| formula | case | functional | remark | harmonic wavenumber [cm-1] |
|---|---|---|---|---|
| bare Cu(110) | band of the rock of CH3 bonded to N (the 2nd highest in wavenumber of 4 such; one mode per cell) at the reacting site after the step SiMe3(NMe2) → SiMe3* + NMe2*, 1.1 nm² cell | rev-vdW-DF2 | such values missed their lab check in r2SCAN+rVV10; the product may have lower forms | 1102 |